DFT results

C8H6ClNO3 in P43
functional: r²SCAN+rVV10
atomic volume: 11 Å3/atom

LaMgCu$_2$Ge$_2$ in P$\bar{3}$m1
functional: r2SCAN meta-GGA
(ρλ)_max (worst transport axis): 17.4 ×10⁻¹⁶ Ω m²

Hf$_2$ZrAl in P4/mmm
functional: r2SCAN meta-GGA
mean Bader charge on hafnium atoms: 0.25 e
mean Bader charge on zirconium atoms: 0.53 e
mean Bader charge on aluminum atoms: -1.04 e

Ca2ScUS6 in P21/c
functional: r2SCAN meta-GGA
minimum scandium–sulfur bond distance d$_{min}$: 2.56 Å
minimum uranium–sulfur bond distance d$_{min}$: 2.59 Å
minimum calcium–sulfur bond distance d$_{min}$: 2.84 Å

Fe$_3$Pt$_4$Zn in Pmmm
functional: r2SCAN meta-GGA
occupation n_3d per Fe atom: 6.5
centroid of the occupied Fe 3d PDOS (E$_F$ = 0): -3.83 eV
occupation n_5d per Pt atom: 9.1
centroid of the occupied Pt 5d PDOS (E$_F$ = 0): -3.92 eV
occupation n_3d per Zn atom: 10
centroid of the occupied Zn 3d PDOS (E$_F$ = 0): -7.49 eV

K$_3$Pr$_2$YS$_6$ in C2/m
functional: r²SCAN+rVV10
remark: 4f levels left out
hull distance: 5 meV/atom
D$_{calc}$: 3.47 g cm⁻³

Y$_3$Co$_2$Ni in P4/mmm
functional: r2SCAN meta-GGA
mean Y Bader volume: 15.7 Å3
mean Co Bader volume: 23.0 Å3
mean Ni Bader volume: 22.8 Å3

Ni12Al3Sn in P4/mmm
functional: r2SCAN meta-GGA
enthalpy of formation: -0.3 eV atom⁻¹